Simulation summary

At the harmonic transition-state theory on optB88-vdW//rev-vdW-DF2 level, the reaction cyclo[CH2CH2CH2CH2CH2CH]* → cyclo[CH2CH2CH2CH2CHCH]* + H* on Mo(111) (remark: the same calculation in rev-vdW-DF2 missed its lab check on barriers) shows a log10 of the forward rate constant in s⁻¹ (200 °C) of 9.9, a log10 of the forward rate constant in s⁻¹ (300 °C) of 10.5, a log10 of the forward rate constant in s⁻¹ (400 °C) of 10.9 and a log10 of the backward rate constant in s⁻¹ (300 °C, per site at unit coverages) of 6.4.

According to harmonic transition-state theory on RPBE//rev-vdW-DF2, the bond scission of adsorbed CF₃C(O)CC(O)CF(O)O that gives CF₃C(O)CC(O)CFO* and O* on copper (111) has a log10 of the forward rate constant in s⁻¹ (200 °C) of 12.3, a log10 of the forward rate constant in s⁻¹ (300 °C) of 12.4, a log10 of the forward rate constant in s⁻¹ (400 °C) of 12.6 and a log10 of the backward rate constant in s⁻¹ (300 °C, per site at unit coverages) of 5.7.

At the harmonic transition-state theory on RPBE//rev-vdW-DF2 level, the bond scission of adsorbed CH₂OH that gives CHOH* and H* on iridium (111) shows a log10 of the forward rate constant in s⁻¹ (200 °C) of 8.6, a log10 of the forward rate constant in s⁻¹ (300 °C) of 9.3, a log10 of the forward rate constant in s⁻¹ (400 °C) of 9.9 and a log10 of the backward rate constant in s⁻¹ (300 °C, per site at unit coverages) of 3.5.

At the harmonic transition-state theory on optB88-vdW//rev-vdW-DF2 level, the reaction HCO* → CH* + O* on Si-terminated TaSi2(10-12) (remark: the same calculation in rev-vdW-DF2 missed its lab check on barriers) shows a log10 of the forward rate constant in s⁻¹ (200 °C) of 11.3, a log10 of the forward rate constant in s⁻¹ (300 °C) of 11.6 and a log10 of the forward rate constant in s⁻¹ (400 °C) of 11.9.

At the harmonic transition-state theory on r²SCAN+rVV10//rev-vdW-DF2 level, NiCl* -> Ni* + Cl* on Ni/Si-terminated NiSi (111) (remark: the same calculation in rev-vdW-DF2 missed its lab check on barriers; the saddle has no imaginary mode on a rigid slab; the surface itself rearranges; the barrier may be too low, as DFT didn't follow the whole path) shows a log10 of the forward rate constant in s⁻¹ (200 °C) of 3.7, a log10 of the forward rate constant in s⁻¹ (300 °C) of 5.3, a log10 of the forward rate constant in s⁻¹ (400 °C) of 6.3 and a log10 of the backward rate constant in s⁻¹ (300 °C, per site at unit coverages) of 3.8.

According to harmonic transition-state theory on RPBE//rev-vdW-DF2, the reaction Al(N(CH3)2)3F* → Al(N(CH3)2)3* + F* on Al-terminated Al3Ti(110) has a log10 of the forward rate constant in s⁻¹ (200 °C) of 9.7, a log10 of the forward rate constant in s⁻¹ (300 °C) of 10.4, a log10 of the forward rate constant in s⁻¹ (400 °C) of 10.9 and a log10 of the backward rate constant in s⁻¹ (300 °C, per site at unit coverages) of 7.8.

At the harmonic transition-state theory on RPBE//rev-vdW-DF2 level, the reaction Ru(dmbd)(CO)3* → Ru(CO)3* + dmbd* on Ru(0001) precovered with 3.8 NH per nm² (1.59 nm² cell, dmbd: 2,3-dimethylbutadiene) (remark: a lower path may have been missed; only an estimate, as no saddle converged; may be too fast, as any rise to the separated fragments isn't counted) shows a log10 of the forward rate constant in s⁻¹ (200 °C) of -5.0, a log10 of the forward rate constant in s⁻¹ (300 °C) of -1.8, a log10 of the forward rate constant in s⁻¹ (400 °C) of 0.5 and a log10 of the reaction probability per collision from the gas (300 °C, if the layer doesn't block it) of -21.6.

At the harmonic transition-state theory on optB88-vdW//rev-vdW-DF2 level, dissociation of adsorbed AlCl₂I into adsorbed AlClI and an adsorbed Cl atom on Al-terminated γ-TiAl(110) (remark: the same calculation in rev-vdW-DF2 missed its lab check on barriers) shows a log10 of the forward rate constant in s⁻¹ (200 °C) of 10.9, a log10 of the forward rate constant in s⁻¹ (300 °C) of 11.3, a log10 of the forward rate constant in s⁻¹ (400 °C) of 11.5, a log10 of the backward rate constant in s⁻¹ (300 °C, per site at unit coverages) of 11.8 and a log10 of the reaction probability per collision from the gas (300 °C) of 0.0.

According to harmonic transition-state theory on RPBE//rev-vdW-DF2, the reaction CH3OH* + Cl* → CH3O* + HCl* on Rh(111) (remark: only an estimate, as no saddle converged) has a log10 of the forward rate constant in s⁻¹ (200 °C, per site at unit coverages) of -1.4, a log10 of the forward rate constant in s⁻¹ (300 °C, per site at unit coverages) of 1.2, a log10 of the forward rate constant in s⁻¹ (400 °C, per site at unit coverages) of 3.0 and a log10 of the backward rate constant in s⁻¹ (300 °C, per site at unit coverages) of 10.7.

According to harmonic transition-state theory on RPBE//rev-vdW-DF2, the reaction CHC* → CH* + C* on Al/Sc-terminated Al3Sc(111) precovered with 13.8 Al per nm² (1.16 nm² cell) (remark: the barrier may be too high, as the path starts above the reactants' lowest state) has a log10 of the forward rate constant in s⁻¹ (200 °C) of 3.3, a log10 of the forward rate constant in s⁻¹ (300 °C) of 5.0, a log10 of the forward rate constant in s⁻¹ (400 °C) of 6.3 and a log10 of the backward rate constant in s⁻¹ (300 °C, per site at unit coverages) of -2.1.

According to harmonic transition-state theory on optB88-vdW//rev-vdW-DF2, the reaction AlCpI2* → AlI2* + (Cp)* on Al/Ir-terminated IrAl(110) (remark: the same calculation in rev-vdW-DF2 missed its lab check on barriers; further bonds break past the saddle) has a log10 of the forward rate constant in s⁻¹ (200 °C) of 6.2, a log10 of the forward rate constant in s⁻¹ (300 °C) of 7.5, a log10 of the forward rate constant in s⁻¹ (400 °C) of 8.4, a log10 of the backward rate constant in s⁻¹ (300 °C, per site at unit coverages) of 8.4 and a log10 of the reaction probability per collision from the gas (300 °C) of 0.0.

According to harmonic transition-state theory on optB88-vdW//rev-vdW-DF2, Ti(NH)I* → TiI* + NH* on N/Ti-terminated TiN(100) (remark: the same calculation in rev-vdW-DF2 missed its lab check on barriers) has a log10 of the forward rate constant in s⁻¹ (200 °C) of -14.2, a log10 of the forward rate constant in s⁻¹ (300 °C) of -9.5, a log10 of the forward rate constant in s⁻¹ (400 °C) of -6.2 and a log10 of the backward rate constant in s⁻¹ (300 °C, per site at unit coverages) of 10.7.

According to harmonic transition-state theory on rev-vdW-DF2, the splitting of surface-bound TiBr₄ into adsorbed TiBr₃ and one bromine adatom on the silicon-terminated (111) face of C54-structure TiSi₂ precovered with 8.8 extra silicon atoms per square nanometer (surface cell area 1.36 nm²) (remark: this method missed its lab check on clean surfaces' barriers; may be too fast, as any rise to the separated fragments isn't counted) has a log10 of the forward rate constant in s⁻¹ (200 °C) of 9.3, a log10 of the forward rate constant in s⁻¹ (300 °C) of 9.9, a log10 of the forward rate constant in s⁻¹ (400 °C) of 10.3 and a log10 of the reaction probability per collision from the gas (300 °C) of -1.3.

At the harmonic transition-state theory on RPBE//rev-vdW-DF2 level, the bond scission of adsorbed CH₂CO that gives CHCO* and H* on cobalt (0001) shows a log10 of the forward rate constant in s⁻¹ (200 °C) of 10.3, a log10 of the forward rate constant in s⁻¹ (300 °C) of 10.8, a log10 of the forward rate constant in s⁻¹ (400 °C) of 11.2, a log10 of the backward rate constant in s⁻¹ (300 °C, per site at unit coverages) of 5.9 and a log10 of the reaction probability per collision from the gas (300 °C) of -3.7.

At the harmonic transition-state theory on optB88-vdW//rev-vdW-DF2 level, AlHI₂* → AlI₂* + H* on Al/Co-terminated CoAl(110) (remark: the same calculation in rev-vdW-DF2 missed its lab check on barriers; an adsorbate has partly split; only an estimate, as no saddle converged) shows a log10 of the forward rate constant in s⁻¹ (200 °C) of 9.6, a log10 of the forward rate constant in s⁻¹ (300 °C) of 10.1 and a log10 of the forward rate constant in s⁻¹ (400 °C) of 10.4.

According to harmonic transition-state theory on rev-vdW-DF2, the elementary step MoONCl₃* → MoOCl₃* + N* over Mo/N-terminated β-Mo₂N(001) (remark: this method missed its lab check on barriers; the saddle has no imaginary mode on a rigid slab; the program warned about an electronic state) has a log10 of the forward rate constant in s⁻¹ (200 °C) of -4.6, a log10 of the forward rate constant in s⁻¹ (300 °C) of -1.6, a log10 of the forward rate constant in s⁻¹ (400 °C) of 0.5 and a log10 of the backward rate constant in s⁻¹ (300 °C, per site at unit coverages) of -13.9.

According to harmonic transition-state theory on r²SCAN+rVV10//rev-vdW-DF2, the surface reaction Al(CH₃)₂ClI(a) → Al(CH₃)₂Cl(a) + I(a) on the Al termination of θ-CuAl₂(001) in the presence of preadsorbed Cl (8.2 atoms per nm²) (surface cell area 1.46 nm²) (remark: the same calculation in rev-vdW-DF2 missed its lab check on clean surfaces' barriers; the surface itself rearranges; the layer rearranges into a higher form than its reference, and a lower one may exist; only an estimate, as no saddle converged) has a log10 of the forward rate constant in s⁻¹ (200 °C) of 9.6, a log10 of the forward rate constant in s⁻¹ (300 °C) of 10.2, a log10 of the forward rate constant in s⁻¹ (400 °C) of 10.7 and a log10 of the backward rate constant in s⁻¹ (300 °C, per site at unit coverages) of 10.3.

According to harmonic transition-state theory on rev-vdW-DF2, the bond scission of adsorbed SiFCH₃ that gives SiCH₃* and F* on tungsten (110) (remark: this method missed its lab check on barriers) has a log10 of the forward rate constant in s⁻¹ (200 °C) of 12.0, a log10 of the forward rate constant in s⁻¹ (300 °C) of 12.1, a log10 of the forward rate constant in s⁻¹ (400 °C) of 12.2 and a log10 of the backward rate constant in s⁻¹ (300 °C, per site at unit coverages) of 7.2.

According to harmonic transition-state theory on RPBE//rev-vdW-DF2, the reaction Ir(Cp)* → Ir* + (Cp)* on Si-terminated IrSi(011) (axes b < a < c) (remark: a much lower path may exist; DFT didn't follow the whole path) has a log10 of the forward rate constant in s⁻¹ (200 °C) of -11.3, a log10 of the forward rate constant in s⁻¹ (300 °C) of -7.2, a log10 of the forward rate constant in s⁻¹ (400 °C) of -4.4 and a log10 of the backward rate constant in s⁻¹ (300 °C, per site at unit coverages) of 9.1.

According to harmonic transition-state theory on optB88-vdW//rev-vdW-DF2, BH₂OC(CH₃)(CHC(CH₃)(O))* → acac* + BH₂* on Ni(111) (acac: acetylacetonate) (remark: the same calculation in rev-vdW-DF2 missed its lab check on barriers) has a log10 of the forward rate constant in s⁻¹ (200 °C) of 5.2, a log10 of the forward rate constant in s⁻¹ (300 °C) of 6.6, a log10 of the forward rate constant in s⁻¹ (400 °C) of 7.7, a log10 of the backward rate constant in s⁻¹ (300 °C, per site at unit coverages) of 8.6 and a log10 of the reaction probability per collision from the gas (300 °C) of -0.5.

According to harmonic transition-state theory on r²SCAN+rVV10//rev-vdW-DF2, the surface reaction SiI₃N(C(CH₃)(NCH(CH₃)₂))(CH(CH₃)₂)(ads) → iPr-amd(ads) + SiI₃(ads) on CoSi₂(111) with Si termination (iPr-amd: N,N'-diisopropylacetamidinate) (remark: the same calculation in rev-vdW-DF2 missed its lab check on barriers; a lower, chelated state may have been missed) has a log10 of the forward rate constant in s⁻¹ (200 °C) of -11.2, a log10 of the forward rate constant in s⁻¹ (300 °C) of -7.1 and a log10 of the forward rate constant in s⁻¹ (400 °C) of -4.2.

According to harmonic transition-state theory on rev-vdW-DF2, the reaction MoH2Cp2* → MoHCp2* + H* on Si-terminated tetragonal MoSi2(112) (remark: this method missed its lab check on barriers) has a log10 of the forward rate constant in s⁻¹ (200 °C) of 9.5, a log10 of the forward rate constant in s⁻¹ (300 °C) of 10.1, a log10 of the forward rate constant in s⁻¹ (400 °C) of 10.6, a log10 of the backward rate constant in s⁻¹ (300 °C, per site at unit coverages) of 2.0 and a log10 of the reaction probability per collision from the gas (300 °C) of 0.0.

According to harmonic transition-state theory on r²SCAN+rVV10//rev-vdW-DF2, the reaction SiFI* → SiF* + I* on Ru/Si-terminated CsCl-type RuSi(110) (remark: the same calculation in rev-vdW-DF2 missed its lab check on barriers) has a log10 of the forward rate constant in s⁻¹ (200 °C) of 11.7, a log10 of the forward rate constant in s⁻¹ (300 °C) of 11.8, a log10 of the forward rate constant in s⁻¹ (400 °C) of 11.8 and a log10 of the backward rate constant in s⁻¹ (300 °C, per site at unit coverages) of 8.0.

According to harmonic transition-state theory on rev-vdW-DF2, *NbF₅ → *NbF₄ + *F on NbSi₂(101̄2) (Si-terminated) (remark: this method missed its lab check on barriers) has a log10 of the forward rate constant in s⁻¹ (200 °C) of 12.5, a log10 of the forward rate constant in s⁻¹ (300 °C) of 12.6, a log10 of the forward rate constant in s⁻¹ (400 °C) of 12.6, a log10 of the backward rate constant in s⁻¹ (300 °C, per site at unit coverages) of 5.7 and a log10 of the reaction probability per collision from the gas (300 °C) of -0.1.

At the harmonic transition-state theory on optB88-vdW//rev-vdW-DF2 level, the reaction PtCl2(CO)* → PtCl2* + CO* on Si-terminated PtSi(011) (axes b < a < c) (remark: the same calculation in rev-vdW-DF2 missed its lab check on barriers) shows a log10 of the forward rate constant in s⁻¹ (200 °C) of 2.1, a log10 of the forward rate constant in s⁻¹ (300 °C) of 4.3, a log10 of the forward rate constant in s⁻¹ (400 °C) of 5.8 and a log10 of the backward rate constant in s⁻¹ (300 °C, per site at unit coverages) of 7.6.